Calculated properties

| compound | method | remark | calculated gap with band-tail states included [eV] |
|---|---|---|---|
| amorphous Ga-Sn oxide (Ga:Sn = 1:1) | HISS | a learned potential made the glass; larger cells give narrower gaps | 3.63 |